* (-111) face of monoclinic-phase HfO2 hydroxylated to 2.3 terminal and 2.3 bridging OH nm⁻² with 2.3 coadsorbed H2O nm⁻², Hf atom (bonded to 4 N, and to O of the surface) of intact adsorbed Hf(NMe2)4, coverage 0.76 per nm²: r2SCAN+rVV10 (remark: at best metastable, as a reacted form is lower; a bond of the surface opens) shortest bond length Hf-N 2.04 Å, longest bond length Hf-N 2.23 Å, bond length Hf-O (to the surface) 2.34 Å, height above the adsorbate-free surface's top heavy atom 1.5 Å